According to r2SCAN, an O atom (bonded to 2 In and 2 Ga; 2.43 Å from the defect) at an O vacancy holding two H (charge +2; as one H on metal and a hydroxyl; the missing O was bonded to 2 In and 2 Ga; nearest metals Ga at 1.7 Å, In at 2.3 Å, In at 2.4 Å, Ga at 2.6 Å and In at 3.5 Å) in amorphous In-Ga-Zn oxide (In:Ga:Zn = 3:2:1) (remark: not checked against measurements; a learned potential made the glass; without the cell's charged background, about 0.2 eV higher per unit of positive charge; with the core hole its sign may differ) has an initial-state oxygen 1s core-electron binding energy minus its mean value in the film without defects of 0.04 eV and an O 1s binding energy shift without final-state effects, relative to the same atom in the absence of the defect of 0.23 eV.